Formula	Space group	System	Method	Remark	E_surf [J/m²]	measured
Li2LuBiS4	C2/m	(010) surface, 3.8 Å film	DFT-PBEsol	-	0.53	-
magnesium hafnium oxide (MgHf2O5)	Cmcm, No. 63	(001)-oriented surface, thickness t = 10.5 Å	PW91	doubtful: it includes the strain energy of another functional's geometry	1.64	-
B1 hafnium(IV) carbide(001) surface	-	thickness t = 11.5 Å	SCAN	doubtful: it includes the strain energy of another functional's geometry	1.88	HfC (phase not stated): mean surface energy = 1.825 J/m² (1773 K, multiphase equilibrium)
Cd3SSe2(110) surface	Cmc21, No. 36	thickness t = 12.7 Å	Stillinger-Weber (force field)	-	0.80	-
hafnium tin oxide (HfSnO4)	P2/c, No. 13	(001)-oriented surface, thickness t = 10.6 Å	PBE+rVV10L	doubtful: it includes the strain energy of another functional's geometry	1.37	-
CdPb4STe4(11-20) surface	R3m, No. 160	thickness t = 8.8 Å	DFT-r2SCAN	-	0.21	-
Al5PAs3Sb(010) surface	Imm2, No. 44	thickness t = 8.2 Å	PBE+D3(BJ)	doubtful: it includes the strain energy of another functional's geometry	0.91	-
gallium aluminum arsenide (Ga2AlAs3)	Imm2, No. 44	(010)-oriented surface, thickness t = 6.0 Å	DFT-r2SCAN	-	0.76	-
TiGe2O6	C2	(001) surface, 5.9 Å film	revTPSS	doubtful: it includes the strain energy of another functional's geometry	1.50	-
rock salt strontium monoxide(001) surface	-	thickness t = 7.8 Å	DFT-r2SCAN	doubtful: it includes the strain energy of another functional's geometry	0.64	-
alpha-cadmium(II) sulfate(100) surface	-	thickness t = 13.2 Å	DFT-PBE	-	0.31	-
rock salt potassium fluoride(001) surface	-	thickness t = 10.6 Å	DFT-PBEsol	-	0.19	-
Al3Ga2AsSb4(100) surface	Imm2, No. 44	thickness t = 8.7 Å	DFT (LDA)	doubtful: it includes the strain energy of another functional's geometry	0.71	-
nickel cobalt germanide (NiCo2Ge2)	P3m1, No. 156	(11-20)-oriented surface, thickness t = 3.8 Å	PW91	doubtful: it includes the strain energy of another functional's geometry	1.45	-
tantalum(IV) carbide(11-20) surface	P63/mmc, No. 194	thickness t = 3.7 Å	DFT-PBEsol	doubtful: it includes the strain energy of another functional's geometry	2.47	TaC (phase not stated): mean surface energy = 1.29 J/m² (1373 K)
SnMgSTe(11-20) surface	R3m, No. 160	thickness t = 18.3 Å	DFT-PBE	doubtful: it includes the strain energy of another functional's geometry	0.27	-